AlBN2 in Cm by rev-vdW-DF2 => shortest Al–X distance (X in the first shell) 1.851 Å, distance from Al to its farthest first-shell neighbor 1.915 Å